{"formula": "Cd₂TeSe", "sg": "P-4m2", "xc": "r2SCAN meta-GGA", "calculated band gap [eV]": 0.91}
{"formula": "Cu₂InFeSe₄", "sg": "I-42m", "case": "(100)-oriented surface, thickness t = 8.5 Å", "xc": "PET-OMat-S (machine-learned potential)", "surface energy [J/m²]": 0.55}
{"formula": "IrPd3Al4", "sg": "R3", "xc": "HSE03", "density of states within about 0.4 eV of the Fermi level [states/eV per atom]": 0.334}
{"formula": "BaZn₂Al", "sg": "R3m", "case": "(11-20)-oriented surface, thickness t = 8.7 Å", "xc": "HSE06 hybrid DFT", "calculated band gap [eV]": 0.00}
{"formula": "α-Zn₃V₂O₈", "case": "As substitutional on O (4-fold site), 1/16 substitution", "xc": "DFT-LDA", "remark": "doubtful: the moment doesn't fit the electron count, so bands are partly filled on this k-mesh", "net spin moment of the cell [μB]": 0.503, "largest spin moment on one atom [μB]": 0.270}
{"formula": "Sc3Hf2ZrN6", "sg": "C2/m", "xc": "PET-OMat-S (machine-learned potential)", "shear modulus (Hill average) [GPa]": 155.5, "Young's modulus (Hill average) [GPa]": 377.4, "Poisson's ratio (Hill average)": 0.213, "longitudinal speed of sound in a polycrystal [km/s]": 7.342, "transverse speed of sound in a polycrystal [km/s]": 4.433, "elastic Debye temperature [K]": 643.4}
{"formula": "Cs₂SiH₆", "sg": "Fm-3m", "case": "neutral Cs-site vacancy, 36 atoms per supercell, pure elements as reference", "xc": "r2SCAN meta-GGA", "formation energy [eV]": 4.03}
{"formula": "W₃VS₅Se₃", "sg": "P3m1", "case": "neutral H interstitial, 36 atoms per supercell", "xc": "DFT-LDA", "density of states within about 0.4 eV of the Fermi level [states/eV per atom]": 0.169, "net spin moment of the cell [μB]": 0.002, "largest spin moment on one atom [μB]": 0.001}
{"formula": "Sn2SSe3", "sg": "Cm", "case": "sheet, 2 layers", "xc": "HSE06+D3", "cleavage energy [J/m²]": 0.22}
{"formula": "Pd₅Ag₂Bi", "sg": "C2/m", "case": "neutral Pd-on-Bi antisite, 32 atoms per supercell", "xc": "DFT-LDA", "density of states within about 0.4 eV of the Fermi level [states/eV per atom]": 0.743}
{"formula": "V₁₁Cr", "sg": "Cmmm", "case": "(010)-oriented surface, thickness t = 6.3 Å", "xc": "SOGGA", "remark": "doubtful: it includes the strain energy of another functional's geometry", "surface energy [J/m²]": 2.89}
{"formula": "V₄W₅", "sg": "I4/mmm", "xc": "DFT-LDA", "density of states within about 0.4 eV of the Fermi level [states/eV per atom]": 0.809}
{"formula": "TiTaC₂", "sg": "P-3m1", "case": "(10-10)-oriented surface, thickness t = 3.6 Å", "xc": "DFT (PBEsol)", "density of states within about 0.2 eV of the Fermi level [states/eV per atom]": 0.441}
{"formula": "Sn₅Ge₅Si₆", "sg": "P3m1", "xc": "r2SCAN meta-GGA", "lattice constant a [Å]": 4.120, "lattice constant c [Å]": 27.51}
{"formula": "t-HfO₂", "case": "(101)-oriented surface, thickness t = 8.8 Å", "xc": "HSE06 hybrid DFT", "ionization potential [eV]": 7.74}
{"formula": "Au3Cu2", "case": "(001) film, about 13 Å thick ({111} on the underlying tetragonal axes), with Zn for the outermost Au", "xc": "DFT (PBEsol)", "mean distance to the nearest neighbour [Å]": 2.520, "height between the outermost atoms [Å]": 11.28, "distance from a replaced site to the nearest atom of the rest of the film [Å]": 2.429}
{"formula": "InGa₃PSb₃", "sg": "P1", "xc": "DFT (PBEsol)", "remark": "doubtful: it relaxed to a cell whose proportions differ from the given one's by over 8%", "formation energy [eV per atom]": -0.11}
{"formula": "Sc4Ag2ZnGa", "sg": "R-3m", "xc": "DFT (PBEsol)", "bulk modulus [GPa]": 89}
{"formula": "Hf4O", "sg": "R-3", "case": "neutral H interstitial, 30-atom cell, O-rich", "xc": "DFT (PBEsol)", "formation energy [eV]": -0.43}
{"formula": "W₂MoVSe₈", "sg": "Pmm2", "case": "Sb substitutional on W (site 2 of 2), 1/4 substitution", "xc": "HSE06 hybrid DFT", "density of states within about 0.4 eV of the Fermi level [states/eV per atom]": 0.305}
{"formula": "CrTi₂ZrN₄", "sg": "R3m", "case": "O substitutional on N (next to 3 Cr and 3 Ti), 1/16 substitution", "xc": "r2SCAN meta-GGA", "substitution energy [eV]": -1.75}
{"formula": "La₂Pd₂Cu", "sg": "Immm", "case": "(100)-oriented surface, thickness t = 4.5 Å", "xc": "DFT (PBEsol)", "work function [eV]": 2.97}
{"formula": "Sr₈Sb₅Te", "sg": "I-4", "case": "neutral Sb-site vacancy (site 2 of 2), 28 atoms per supercell, pure elements as reference", "xc": "r2SCAN+SOC", "remark": "doubtful: it includes the strain energy of another functional's geometry", "formation energy [eV]": 1.88}
{"formula": "Na₂PdH₆", "sg": "Fm-3m", "case": "(111)-oriented surface, thickness t = 12.5 Å", "xc": "r2SCAN meta-GGA", "electron affinity [eV]": 2.48}